First-principles data

NiAl (space group Pm-3m), adsorbed atomic Cl on the (110) surface, unreconstructed, with the step along [1-11], on the vicinal (5 4 -1) surface with terraces 10.5 Å wide, one Cl per 9.9 Å of step, with Cl in the terrace's middle, bonded to 1 Al of the terrace and 2 Ni of the terrace by PBEsol → z − z(unrelaxed terrace) 1.78 Å, distance from chlorine to the closest aluminum atom (lesser of 2 distinct values) 2.32 Å, distance from chlorine to the closest aluminum atom (greater of 2 distinct values) 2.34 Å